DFT results

Crystal, Case, Theory, Remark, "E_IS − E(DB⁰) − E(H2, gas) [eV]"
"near-interface C dangling bond backed by three Si, SiO2 on the polar faces of 4H-SiC, model 2", "0.8 Å into the 4H-SiC from interface 2, the C face, (000-1), of 4H-SiC against SiO2, total charge 0, reaction: C• + H2 → C-H + H", HISS, one path at one site in one model; the start is hardly a minimum; the same calculation in HSE06 missed its lab check, 0.88